Calculated properties

compound & space group & case & functional & remark & result \\
\hline
delafossite LaCuO$_{2}$ & - & - & r2SCAN meta-GGA & - & lowest optical phonon at the zone centre (negative if imaginary) 114.8 cm⁻¹; mean electronic relative permittivity 4.570; long-wavelength refractive index (mean over directions) 2.138; birefringence (extraordinary less ordinary index) -0.138 \\
CuTe & #136 & - & DFT (PBEsol) & - & lowest optical phonon at the zone centre (negative if imaginary) 11.70 cm⁻¹ \\
KLiZnTe2 & I-4m2 & - & DFT (PBEsol) & - & lowest optical phonon at the zone centre (negative if imaginary) 69.51 cm⁻¹; mean electronic relative permittivity 6.398; mean lattice thermal conductivity at 300 K 1.066 W/(m K); lattice thermal conductivity across the c axis at 300 K 1.283 W/(m K); lattice thermal conductivity along the c axis at 300 K 0.631 W/(m K); mean lattice thermal conductivity at 300 K with a single isotope of each element 1.088 W/(m K) \\
VSnS$_{3}$Te & #156 & - & rVV10 & doubtful: it relaxed to a cell whose proportions differ from the given one's by over 8% & lowest optical phonon at the zone centre (negative if imaginary) -91.88 cm⁻¹ \\
Ti5Ge & Cmmm & on the lattice of Ti5Sn & HSE06 hybrid DFT & - & lowest optical phonon at the zone centre (negative if imaginary) 138.3 cm⁻¹ \\
TlCu$_{2}$InCl$_{6}$ & #148 & at 2 GPa & PET-OMat-S (machine-learned potential) & - & lowest optical phonon at the zone centre (negative if imaginary) 35.02 cm⁻¹ \\
CaRuNiO6 & P312 & on the lattice of BaRuNiO6 & MACE-MPA-0 (machine-learned potential) & - & lowest optical phonon at the zone centre (negative if imaginary) -124.0 cm⁻¹ \\
MgCd4S2Se3 & R3m & -1.5% uniaxial strain along [0001] & DFT (PBEsol) & - & lowest optical phonon at the zone centre (negative if imaginary) 24.54 cm⁻¹ \\